Calculations on a two-dimensional crystal of MoReS3Se (Cm) (1 layer) with HSE06+D3(BJ) (remark: doubtful: it includes the strain energy of another functional's geometry) yield an enthalpy of formation of -0.52 eV/atom.

Calculations on intermetallic YZrBi (P4/nmm) with rev-vdW-DF2 (remark: doubtful: it includes the strain energy of another functional's geometry) yield an enthalpy of formation of -0.61 eV/atom.